Computed values

[harmonic transition-state theory on r²SCAN+rVV10//rev-vdW-DF2] the reaction Rh(C2H4)2(Cp)* → Rh(C2H4)2* + (Cp)* on Rh(211) precovered with 7.9 O per nm², 1.78 nm² cell (remark: the same calculation in rev-vdW-DF2 missed its lab check on clean surfaces' barriers; the layer rearranges into a higher form than its reference, and a lower one may exist; only an estimate, as no saddle converged; the slab's lower magnetic state isn't used; may be too fast, as any rise to the separated fragments isn't counted): log10 of the reactive sticking coefficient at 300 °C, neglecting site blocking by the layer = 0.0
[DD-RSH-CAM] Dy2O3 (Ia-3), Ru interstitial (Ru_i) (remark: a lower state may be missing; less sure for a partly filled d or f shell; an unsure finite-size correction; a charge may not be stable; the carriers may be the host's own; the host's gap may be too wide; this method missed its lab check): transition level (5+/6+) above E_v = 0.56 eV, transition level (5+/6+) below E_c = 6.17 eV
[DD-r²SCAN + one-dimensional multiphonon theory with HSE06 coupling] alpha-Al2O3 (R-3c), complex of a F-for-O substitution and a vacant O site (FO–VO), spin magnetic moments of 1 and 0 μB in charge states 0 and -1, respectively (remark: such values missed their lab check badly, and real capture can be far faster): direct multiphonon electron capture cross-section at 300 K, charge state 0 = 1.1e-15 cm²
[HSE] hafnon (HfSiO4), complex of an Al-for-Si substitution and an Y-for-Hf substitution (AlSi–YHf), charge -1, spin 1/2, about Cs symmetry, nucleus: Y with 8 O at 2.17 to 2.40 Å, part of the defect, 2.28 Å from the atom with the most spin: net spin within the atom's Voronoi cell = -0.004 electrons, local s-channel spin population (PAW-sphere projection) = -0.001 electrons, integrated p spin density inside the atomic PAW sphere = -0.004 electrons, d-projected spin magnetization within the atom's PAW sphere = -0.006 electrons
[HSE06-D3(BJ)//r²SCAN+rVV10] fivefold site on the (100) surface of ScF3, reaction Sc(en)* + 3 F* → Sc vacancy + ScF3(en)(g) (en = ethylenediamine) at a top Sc atom (originally bonded to 5 F), cell area 1.62 nm² (remark: not checked against measurements; includes a rearrangement of the surface; the vacancy's form may be peculiar to r2SCAN+rVV10): E_des of the etch product = 6.16 eV
[LAK on r²SCAN geometries] amorphous Ga-Zn oxide (Ga:Zn = 1:5), O atom (bonded to 4 Zn at 1.95 to 2.07 Å), defect-free, quenched sample 6 (remark: such values missed their lab check; a learned potential made the glass): ¹⁷O quadrupole coupling constant (C_Q) = -1.66 MHz
[r²SCAN on r²SCAN+rVV10 geometries] SiOCN (amorphous, 11 at% H, model formula Si40O40N18C10H14), reaction Si-C + HBr → Si-Br + H-C of one molecule with one Si-C bond, at the bond with the lowest TS energy found (remark: barely checked against measurements; the glass is a bond-switching model; probably about 0.2 eV too low, to judge by coupled cluster on molecules): transition-state energy above the molecule's lowest state beside the bond = 1.09 eV
[r²SCAN ΔSCF on r²SCAN+rVV10 geometries] clean GaAs(110) surface, surface As atom (bonded to 2 Ga and As; 1.0 Å above the adsorbate-free surface's top heavy atom) beside reacted N2O (split into N2 (with no bond to the surface) and O (on Ga)), adsorbed at an areal density of 0.74/nm² (remark: its lab check passed, but had no case like this; its calibration, in a metal, may not carry over; other products may be lower): As 3d5/2 core-level binding energy (CLBE, from the surface's pre-adsorption vacuum level, aligned to one measured peak) = 45.65 eV